PET-MAD-S 1.6 (machine-learned potential) run on Sc5YN6 (C2/m) finished: E_f = -2.2 eV per atom
PET-MAD-S 1.6 (machine-learned potential) run on GaAlSb2 (Cm) finished: E_f = -0.2 eV per atom
SevenNet-0 (machine-learned potential) run on MgGeAsP (I212121) finished: E_f = -0.3 eV per atom
RPBE run on ordered InSe0.75S0.25 (Pm) (remark: doubtful: it includes the strain energy of another functional's geometry) finished: E_f = -0.5 eV per atom